DFT results

According to SevenNet-0 (machine-learned potential), BaTiO2 [R3m] has a lowest optical phonon at the zone centre (negative if imaginary) of 79.82 cm⁻¹. According to PBE, alpha-cesium chloride (remark: doubtful) has a hole mass (harmonic mean over directions) of 1.534 m_e.